Compound  Case  Theory  Remark  Hydrogen/deuterium rate ratio of the back reaction at 125 °C  Hydrogen/deuterium rate ratio of the back reaction at 400 °C
a Si dangling bond (backed by two Si and one Ge) near the interface of SiO2 on Si0.75Ge0.25(110) strained to Si  0.8 Å into the Si0.75Ge0.25 from interface 2, total charge +1, reaction: Si-H → bare Si + H in a nearby bond  r2SCAN + harmonic transition-state theory  one path at one site in one model; the products have a lower arrangement; only H's modes are counted; no tunnelling; the same calculation in HSE06 missed its lab check  2.0  1.6
near-interface Si dangling bond with three O back-bonds at SiO₂/Si(001)  3.1 Å into the amorphous SiO2 from interface 1, total charge 0, reaction: Si• + NH3 → Si-NH2 + H  r2SCAN + harmonic transition-state theory  one path at one site in one model; the bonds that change differ from those named; the products have a lower arrangement; only H's modes are counted; no tunnelling; not checked against measurements  1.3  1.4
Si DB (back-bond neighbors: 1 Ge, 1 O, 1 Si) near the SiO₂/strained Si₀.₅Ge₀.₅(001) interface (in-plane lattice constant of Si)  0.7 Å into the Si0.5Ge0.5 from interface 2, total charge 0, reaction: Si• + H2O → Si-OH + H  r2SCAN + harmonic transition-state theory  one path at one site in one model; the released atom ends up bonded, not free; the bonds that change differ from those named; only one step of a longer route, starting from an intermediate; only H's modes are counted; no tunnelling; not checked against measurements  2.4  1.9